According to DFT-HSE06, a neutral Ca-on-Sc antisite in CaSc2In9 [P4/mmm] (24-atom cell, from the pure elements) (remark: doubtful: it includes the strain energy of another functional's geometry) has a ΔEf of 0.19 eV.